{"formula": "BaSO4", "sg": "P-43m", "case": "(211) surface", "xc": "r²SCAN", "remark": "perhaps lowered by a distortion", "surface energy [J/m²]": 0.44}
{"formula": "At2Sn", "sg": "P-3m1", "case": "(0001)-oriented surface", "xc": "r²SCAN", "surface energy [J/m²]": 0.03}
{"formula": "scheelite-type yttrium orthovanadate", "sg": "I4_1/a", "case": "(114)-oriented surface", "xc": "r²SCAN", "surface energy [J/m²]": 1.00}
{"formula": "Al2BeInN5Si", "sg": "P2_1", "case": "(20-1)-oriented surface", "xc": "r²SCAN", "surface energy [J/m²]": 1.94}